[HSE06@PBE] SnGeSe2 in No. 26, two-dimensional (2D) nanosheet, 1-layer-thick film: computed minimum direct band gap = 1.665 eV
[HSE06@PBE] CsRbAu2Se2 in No. 38: computed minimum direct band gap = 2.723 eV
[HSE06@PBE] AsSbSeTe2 in No. 160, two-dimensional (2D) nanosheet, number of layers: 2: computed minimum direct band gap = 0.841 eV
[HSE06] rhombohedral Bi2Te3, two-dimensional (2D) nanosheet, number of layers: 2: computed minimum direct band gap = 1.008 eV; vs experiment: bulk Bi2Te3 (R-3m): smallest direct gap 0.18 eV